First-principles data

Calculations on η2-CuAl (relaxed using the r2SCAN functional, b the shortest axis and a the longest) with PBEsol + Boltzmann transport with a constant mean free path (remark: the same calculation in r2SCAN missed its lab check) yield an ordinary weak-field Hall coefficient at 295 K (negative if electron-like) (averaged over directions) of 1.26 ×10⁻¹⁰ m³/C.
Calculations on CrB-type ZrSi (r2SCAN-optimized geometry with lattice parameters c < a < b) with HSE06 + Boltzmann transport with a constant mean free path (remark: the same calculation in r2SCAN missed its lab check; a component's sign depends on the scattering that is assumed) yield an ordinary weak-field Hall coefficient at 295 K (negative if electron-like) (field along a) of -13.2 ×10⁻¹⁰ m³/C, an ordinary weak-field Hall coefficient at 295 K (negative if electron-like) (field along b) of -0.350 ×10⁻¹⁰ m³/C, an ordinary weak-field Hall coefficient at 295 K (negative if electron-like) (field along c) of -18.8 ×10⁻¹⁰ m³/C and an ordinary weak-field Hall coefficient at 295 K (negative if electron-like) (averaged over directions) of -10.8 ×10⁻¹⁰ m³/C.
With r2SCAN + Boltzmann transport with a constant relaxation time, we obtain for YMgGa (P-62m) (r2SCAN structure) (remark: this method missed its lab check on Hall coefficients for a constant mean free path; the mean Hall coefficient's sign depends on the scattering that is assumed; so anisotropic that a polycrystal's value can lie far from the mean) an ordinary weak-field Hall coefficient at 295 K (negative if electron-like) (field along a) of -33.1 ×10⁻¹⁰ m³/C, an ordinary weak-field Hall coefficient at 295 K (negative if electron-like) (field along c) of 230 ×10⁻¹⁰ m³/C and an ordinary weak-field Hall coefficient at 295 K (negative if electron-like) (averaged over directions) of 54.7 ×10⁻¹⁰ m³/C.
With PBEsol + Boltzmann transport with a constant relaxation time, we obtain for Rh2 Si3 Y3 (Cmcm) (crystal structure from r²SCAN, cell edges a, b, c in order of increasing length) (remark: the same calculation in r2SCAN missed its lab check on Hall coefficients for a constant mean free path; the mean Hall coefficient's sign depends on the scattering that is assumed) an ordinary weak-field Hall coefficient at 295 K (negative if electron-like) (field along a) of 2.58 ×10⁻¹⁰ m³/C, an ordinary weak-field Hall coefficient at 295 K (negative if electron-like) (field along b) of 1.45 ×10⁻¹⁰ m³/C, an ordinary weak-field Hall coefficient at 295 K (negative if electron-like) (field along c) of 4.70 ×10⁻¹⁰ m³/C and an ordinary weak-field Hall coefficient at 295 K (negative if electron-like) (averaged over directions) of 2.91 ×10⁻¹⁰ m³/C.
With HSE06 + Boltzmann transport with a constant relaxation time, we obtain for Hf2 In5 (P4/mbm) (cell and coordinates from the r²SCAN meta-GGA) (remark: the same calculation in r2SCAN missed its lab check on Hall coefficients for a constant mean free path; so anisotropic that a polycrystal's value can lie far from the mean) an ordinary weak-field Hall coefficient at 295 K (negative if electron-like) (field along a) of 6.76 ×10⁻¹⁰ m³/C, an ordinary weak-field Hall coefficient at 295 K (negative if electron-like) (field along c) of 2.84 ×10⁻¹⁰ m³/C and an ordinary weak-field Hall coefficient at 295 K (negative if electron-like) (averaged over directions) of 5.45 ×10⁻¹⁰ m³/C.
With HSE06 + Boltzmann transport with a constant relaxation time, we obtain for B3 Ru7 (P6$_3$mc) (cell and coordinates from the r²SCAN meta-GGA) (remark: the same calculation in r2SCAN missed its lab check on Hall coefficients for a constant mean free path) an ordinary weak-field Hall coefficient at 295 K (negative if electron-like) (field along a) of 2.42 ×10⁻¹⁰ m³/C, an ordinary weak-field Hall coefficient at 295 K (negative if electron-like) (field along c) of 7.68 ×10⁻¹⁰ m³/C and an ordinary weak-field Hall coefficient at 295 K (negative if electron-like) (averaged over directions) of 4.18 ×10⁻¹⁰ m³/C.
Calculations on Chevrel-phase YMo$_6$S$_8$ (cell and coordinates from the r²SCAN meta-GGA) with LAK + Boltzmann transport with a constant relaxation time (remark: the same calculation in r2SCAN missed its lab check on Hall coefficients for a constant mean free path; so anisotropic that a polycrystal's value can lie far from the mean) yield an ordinary weak-field Hall coefficient at 295 K (negative if electron-like) (field along a) of 13.9 ×10⁻¹⁰ m³/C, an ordinary weak-field Hall coefficient at 295 K (negative if electron-like) (field along c) of 51.5 ×10⁻¹⁰ m³/C and an ordinary weak-field Hall coefficient at 295 K (negative if electron-like) (averaged over directions) of 26.4 ×10⁻¹⁰ m³/C.
Calculations on Co4SnSb12 (Im-3) (r2SCAN structure) with HSE06 + Boltzmann transport with a constant relaxation time (remark: the same calculation in r2SCAN missed its lab check on Hall coefficients for a constant mean free path) yield an ordinary weak-field Hall coefficient at 295 K (negative if electron-like) of -3.30 ×10⁻¹⁰ m³/C.
Calculations on Hf3As2 (Pnma) (r2SCAN structure, axes b < c < a) with LAK + Boltzmann transport with a constant mean free path (remark: the same calculation in r2SCAN missed its lab check) yield an ordinary weak-field Hall coefficient at 295 K (negative if electron-like) (field along a) of -6.25 ×10⁻¹⁰ m³/C, an ordinary weak-field Hall coefficient at 295 K (negative if electron-like) (field along b) of -22.5 ×10⁻¹⁰ m³/C, an ordinary weak-field Hall coefficient at 295 K (negative if electron-like) (field along c) of -1.57 ×10⁻¹⁰ m³/C and an ordinary weak-field Hall coefficient at 295 K (negative if electron-like) (averaged over directions) of -10.1 ×10⁻¹⁰ m³/C.
With r2SCAN + spin-orbit coupling + Boltzmann transport with a constant relaxation time, we obtain for La1 Ni1 P1 (P6$_3$/mmc) (cell and coordinates from the r²SCAN meta-GGA) (remark: the same calculation in r2SCAN missed its lab check on Hall coefficients for a constant mean free path; so anisotropic that a polycrystal's value can lie far from the mean) an ordinary weak-field Hall coefficient at 295 K (negative if electron-like) (field along a) of 8.90 ×10⁻¹⁰ m³/C, an ordinary weak-field Hall coefficient at 295 K (negative if electron-like) (field along c) of 10.5 ×10⁻¹⁰ m³/C and an ordinary weak-field Hall coefficient at 295 K (negative if electron-like) (averaged over directions) of 9.44 ×10⁻¹⁰ m³/C.
Calculations on Ba1 Ge2 Mg2 (I4/mmm) (cell and coordinates from the r²SCAN meta-GGA) with r2SCAN + Boltzmann transport with a constant relaxation time (remark: this method missed its lab check on Hall coefficients for a constant mean free path; the mean Hall coefficient's sign depends on the scattering that is assumed) yield an ordinary weak-field Hall coefficient at 295 K (negative if electron-like) (field along a) of 11.5 ×10⁻¹⁰ m³/C, an ordinary weak-field Hall coefficient at 295 K (negative if electron-like) (field along c) of 12.1 ×10⁻¹⁰ m³/C and an ordinary weak-field Hall coefficient at 295 K (negative if electron-like) (averaged over directions) of 11.7 ×10⁻¹⁰ m³/C.
Calculations on Mg2 Pb1 (Pnma) (after r2SCAN structural relaxation, unit cell with b < a < c) with r2SCAN + spin-orbit coupling + Boltzmann transport with a constant mean free path (remark: the same calculation in r2SCAN missed its lab check; a component's sign depends on the scattering that is assumed) yield an ordinary weak-field Hall coefficient at 295 K (negative if electron-like) (field along a) of 0.904 ×10⁻¹⁰ m³/C, an ordinary weak-field Hall coefficient at 295 K (negative if electron-like) (field along b) of -17.4 ×10⁻¹⁰ m³/C, an ordinary weak-field Hall coefficient at 295 K (negative if electron-like) (field along c) of -5.88 ×10⁻¹⁰ m³/C and an ordinary weak-field Hall coefficient at 295 K (negative if electron-like) (averaged over directions) of -7.46 ×10⁻¹⁰ m³/C.
With r2SCAN + Boltzmann transport with a constant mean free path, we obtain for Ag2 In1 Mg1 (Fm$\bar{3}$m) (cell and coordinates from the r²SCAN meta-GGA) (remark: this method missed its lab check; the lattice has imaginary phonons at 295 K in one or more functionals) an ordinary weak-field Hall coefficient at 295 K (negative if electron-like) of 2.35 ×10⁻¹⁰ m³/C.
Calculations on LaMgAg (P-62m) (r2SCAN structure) with r2SCAN + Boltzmann transport with a constant relaxation time (remark: this method missed its lab check on Hall coefficients for a constant mean free path) yield an ordinary weak-field Hall coefficient at 295 K (negative if electron-like) (field along a) of 1.31 ×10⁻¹⁰ m³/C, an ordinary weak-field Hall coefficient at 295 K (negative if electron-like) (field along c) of 9.33 ×10⁻¹⁰ m³/C and an ordinary weak-field Hall coefficient at 295 K (negative if electron-like) (averaged over directions) of 3.98 ×10⁻¹⁰ m³/C.
Calculations on IrGa2 (Cmcm) (r2SCAN structure, axes a < c < b) with LAK + Boltzmann transport with a constant mean free path (remark: the same calculation in r2SCAN missed its lab check; the mean Hall coefficient's sign depends on the scattering that is assumed; so anisotropic that a polycrystal's value can lie far from the mean) yield an ordinary weak-field Hall coefficient at 295 K (negative if electron-like) (field along a) of -4.62 ×10⁻¹⁰ m³/C, an ordinary weak-field Hall coefficient at 295 K (negative if electron-like) (field along b) of 3.05 ×10⁻¹⁰ m³/C, an ordinary weak-field Hall coefficient at 295 K (negative if electron-like) (field along c) of 2.79 ×10⁻¹⁰ m³/C and an ordinary weak-field Hall coefficient at 295 K (negative if electron-like) (averaged over directions) of 0.409 ×10⁻¹⁰ m³/C.
With r2SCAN + spin-orbit coupling + Boltzmann transport with a constant mean free path, we obtain for Al1 Pd2 Y1 (P6$_3$/mmc) (cell and coordinates from the r²SCAN meta-GGA) (remark: the same calculation in r2SCAN missed its lab check; the mean Hall coefficient's sign depends on the scattering that is assumed) an ordinary weak-field Hall coefficient at 295 K (negative if electron-like) (field along a) of -1.15 ×10⁻¹⁰ m³/C, an ordinary weak-field Hall coefficient at 295 K (negative if electron-like) (field along c) of 0.034 ×10⁻¹⁰ m³/C and an ordinary weak-field Hall coefficient at 295 K (negative if electron-like) (averaged over directions) of -0.753 ×10⁻¹⁰ m³/C.